Computed values

Re<sub>2</sub>W<sub>3</sub>Ta<sub>2</sub>Sc<sub>2</sub> (space group P-3m1) by r²SCAN+rVV10 -> E<sub>form</sub> -0.07 eV atom⁻¹
ZrCaP<sub>2</sub> (space group R-3m) by r²SCAN -> calculated band-gap energy 0.00 eV
Sc<sub>16</sub>Sb<sub>15</sub>Te (space group Im-3m) by r²SCAN+rVV10 -> mass per unit volume 5.51 g cm⁻³, energy relative to competing phases -2 meV/atom, energy of cohesion 4.65 eV atom⁻¹, density of states at the Fermi energy 0.17 per eV per atom
Th2N2Te (space group P-3m1) by r²SCAN -> calculated band-gap energy 1.05 eV